Computed values

r2SCAN+U gives CrCaF6 (space group R-3) a mass per unit volume of 2.99 g/cc and an energy relative to competing phases of -20 meV per atom.